Calculated properties

| formula | symmetry | case | theory | mean atomic volume [Å³ per atom] |
|---|---|---|---|---|
| Mo2NiPt | Pmm2, No. 25 | at 2 GPa | EAM (force field) | 14.6 |